Calculated properties

cubic MgV4S8 (magnesium vanadium sulfide) (F-43m) was studied in r2SCAN meta-GGA, where its volume equals 18.5 Å³ per atom.

Within DFT (PBEsol), RbScTe2 (P63/mmc) is found to have a hole mass (harmonic mean over directions) of 0.314 m_e, a shear modulus (Hill average) of 19.00 GPa, a Young's modulus (Hill average) of 47.70 GPa, an elastic constant C11 of 55.38 GPa and an elastic constant C12 of 20.83 GPa.

Within r2SCAN meta-GGA, the (110) surface of tetragonal ZrTiPdIn intermetallic (P4mm) (thickness t = 12.8 Å) is found to have a surface energy of 1.41 J/m².

Within HSE06 hybrid DFT, the (100) surface of tetragonal K2NaNbSe4 (potassium sodium niobium selenide) (I-42m) (thickness t = 12.0 Å) is found to have an ionization potential of 6.15 eV.